When Co6BSnPb (space group F-43m) is calculated with AM05, the calculated band gap is 0.00 eV.
When tetragonal InSe (space group I4/mmm) ((001) biaxial strain, ε$_∥$ = +1%, ε$_⊥$ = 0) is calculated with OFR2, the calculated band gap is 0.00 eV. In the lab, unstrained InSe (phase not stated) shows a band gap of 1.32 eV (0 K).
When tetragonal Pb$_2$Cd$_3$SeTe$_4$ (space group I4mm) (external pressure of 4.5 GPa) is calculated with PBEsol, the calculated band gap is 0.00 eV.
We ran LAK on cubic perovskite SrNbO3 (space group Pm-3m) (at 5 GPa) and found that its calculated band gap is 0.00 eV.
We ran HSE06 on rhombohedral SiGe$_7$P$_{16}$ (space group R$\bar{3}$) and found that its calculated band gap is 0.00 eV.
We ran r²SCAN+D3(BJ) on trigonal BiAs$_5$Se$_6$Te$_3$ (space group P3m1) and found that its calculated band gap is 0.40 eV.
When monoclinic Pd$_2$CrTe$_4$ (space group C2/m) (↑↑↓↓ spin order) is calculated with r²SCAN, the calculated band gap is 0.00 eV.
When CuNb13O33 (space group C2/m) (+3% biaxial strain in the (100) plane) is calculated with r²SCAN, the calculated band gap is 1.05 eV.